Computed values

Formula & Space group & Case & Method & Remark & Result \\
\hline
Si2ON2 & Cmc21 & La on Si's site & G0W0 from r2SCAN + r2SCAN relaxation energies & less sure for a partly filled d or f shell; an unsure finite-size correction; a charge may not be stable; the host's gap may be too narrow; not converged with the cell's size; not checked against measurements & transition level above valence band (-2/-3) 6.82 eV \\
gas-phase dissociation n-C3F7OCH3⁺ (in loosely held pieces) → CH3OCF2CFCF3 + F⁺ & - & parent molecule: heptafluoropropyl methyl ether & ωB97M-V//ωB97X-D3(BJ) & not checked against measurements & dissociation energy at 0 K 11.47 eV \\
amorphous InGaZnO4 (cooled at 270 K/ps) & - & - & DD-RSH-CAM (Thomas-Fermi range) & a learned potential made the glass; this method's gaps are too wide, to judge by measurements; larger cells give narrower gaps & theoretical gap with tail states 4.19 eV \\
Te–Te pair (neutral atoms, isolated) & - & lowest electronic state found, relative to the separate atoms & scalar-relativistic MP2 & not checked against measurements & interaction energy (0.9 Å apart) 497.8 eV; interaction energy (1 Å apart) 317.0 eV; interaction energy (1.1 Å apart) 205.1 eV; interaction energy (1.2 Å apart) 135.4 eV; interaction energy (1.3 Å apart) 90.95 eV; interaction energy (1.4 Å apart) 61.49 eV \\
Zn(C$_{2}$H$_{5}$)* + H* → Zn* + C$_{2}$H$_{6}$* on the W(110) surface & - & - & RPBE//rev-vdW-DF2 & this method puts whole depositions too far uphill & reaction energy (each species adsorbed separately) 0.20 eV \\
amorphous InGaZnO_x (In/Ga/Zn molar ratio 1/3/6) & - & Zn atom (bonded to 5 O; 3.78 Å from the defect) at an O vacancy (charge 0; the missing O was bonded to 1 In, 1 Ga and 2 Zn; nearest metals Ga at 1.7 Å, Zn at 1.7 Å, Zn at 1.9 Å, In at 2.8 Å and Ga at 3.5 Å) & LAK on r2SCAN geometries & such values missed their lab check; a learned potential made the glass & quadrupole coupling C_Q of ⁶⁷Zn 14.3 MHz \\
single In impurity atom in glassy SiOₓ with x = 1.5 & - & charge +3, Fermi level at mid-gap, mean over cells' lowest sites & DD-PBE0 on r2SCAN geometries & not checked against measurements; the glass is a bond-switching model & solution energy (against a free In atom) 3.57 eV \\
gaseous Hf(OiPr)2 & - & name: diisopropoxohafnium & ωB97X-D3(BJ) & - & zero-point energy 5.359 eV \\